DFT (r2SCAN) predicts that Ir_Ga in wurtzite GaN (P6_3mc) (charge +2, atom: Ir with 4 N at 1.93 to 1.98 Å, part of the defect) has a ground-state partial charge on iridium from Bader analysis of 1.22 e.
DFT (r2SCAN) predicts that Ir diffusion via vacancies in ScAl (Pm-3m) (Sc-site substitutional–vacancy pair, vacancy also on the Sc site) has a QTAIM charge of Ir in the ground-state configuration of -4.09 e, a magnetic moment of the iridium atom in the minimum-energy configuration of 0 μ_B, a relaxation volume Ω_rel of the lowest-energy state of -18.7 Å^3, a shortest Ir–Al interatomic distance in the most stable configuration of 2.59 Å and a shortest Ir–Sc interatomic distance in the most stable configuration of 3.35 Å.
r2SCAN on r2SCAN+rVV10 geometries predicts that a surface Ir atom (bonded to 9 Ir, and to Cl of the adsorbate; 1.2 Å below the adsorbate-free surface's top heavy atom; one of 3 alike) beside reacted SOCl2 (split into ClOS (on Ir and O) and Cl (on Ir)) on Ir(111)-(2×2)-O (θ = 1/4, fcc sites) (coverage = 0.98/nm2) (remark: other products may be lower) has a Bader effective charge of iridium in the ground state of 0.09 e, a Bader charge on Ir in the core-hole state, including the charge of the hole of -0.07 e and a range of initial-state Ir 4f7/2 core-level shifts among like atoms (max − min) of 0.30 eV.